First-principles data

| Compound | Symmetry | System | Method | Result | experiment |
|---|---|---|---|---|---|
| VB2 | P63/mmc | - | DFT (PBE) | D(E) averaged from about 0.4 eV below to about 0.4 eV above E$_F$ 0.231 states/eV per atom | - |
| wurtzite gallium nitride | P6$_3$mc | - | GW (G0W0@PBE) | computed band gap 2.74 eV | band gap 3.4 eV (2H) |
| TiNaO$_2$ | R-3m | - | PW91 | D(E) averaged from about 0.2 eV below to about 0.2 eV above E$_F$ 0.607 states/eV per atom; ⟨v$_F$⟩ 1.947 10⁵ m/s; near-E$_F$ spin polarization 57.76 %; maximum site-projected spin moment 0.427 μ_B | - |
| tetrataenite (FeNi) | - | -4.5% biaxial strain parallel to (001) | DFT (PBEsol) | net magnetic moment μ 1.46 μ_B/atom | unstrained Fe0.5Ni0.5 (alloy, Fm-3m): saturation moment per atom 1.56 μB (single crystal, 300 K, disordered, volume magnetization) |